* zinc blende beryllium selenide (F$\bar{4}$3m, cubic): HSE06 hybrid DFT calculated least direct gap 5.44 eV; vs experiment: smallest direct gap 5.5 eV (zincblende, direct gap at zone centre)